rVV10 predicts that a sheet of WSTe (Imm2) (1 layer) has a mh* (harmonic average over directions) of 0.456 mₑ.

r²SCAN predicts that hafnium on a lattice site (Hf_W) (12-fold site) in cubic W (No. 223) (1 in 32) has an average DOS within approximately ±0.4 eV of the Fermi level of 0.436 states/eV per atom.

r²SCAN gives the (010) surface of Ca2LaTaO6 (C2/m) (5.9 Å film) a CBM depth below vacuum of 2.14 eV.

HSE gives tetragonal TiWNiCu (No. 99) an average DOS within approximately ±0.4 eV of the Fermi level of 0.533 states/eV per atom, a spin polarisation of the electronic states near the Fermi level of 19.13 % and a largest atomic spin magnetic moment of 0.676 μB.

r2SCAN+rVV10 gives triclinic Rb6Ag3Cr3Se2Cl16 (No. 1) (far pair) (remark: doubtful) a total spin moment ms of the cell of 7 μB, a largest atomic spin magnetic moment of 2.849 μB and a defect–defect interaction energy (negative if attractive) of -0.067 eV.

r²SCAN predicts that Cl substituting for B in BaIr2B2 (I4/mmm) (1 in 10) has a ΔE_sub of -0.23 eV.

HSE gives a neutral H interstitial in CsTe2O6 (Fd-3m) (36-atom cell) (remark: doubtful: the cells may differ in a second way, such as a distortion that only some of them made, so their differences needn't come from the stated change) an average DOS within approximately ±0.4 eV of the Fermi level of 0.062 states/eV per atom.

mBEEF predicts that the (1 1 0) facet of tetragonal V5Cr4 (No. 139) (6.1 Å film) has an average DOS within approximately ±0.2 eV of the Fermi level of 1.157 states/eV per atom.

r²SCAN gives bcc Cr an average DOS within approximately ±0.4 eV of the Fermi level of 0.680 states/eV per atom.

r2SCAN+D3(BJ)-ATM gives monoclinic GaAl2PSb2 (No. 8) an electron effective mass m* of 0.25 mₑ.

HSEsol gives trigonal KRhSe2 (No. 164) a computed minimum vertical band gap of 2.060 eV.

GGA-PBEsol gives rhombohedral Zn2STe (No. 160) a formation energy of -0.54 eV/atom.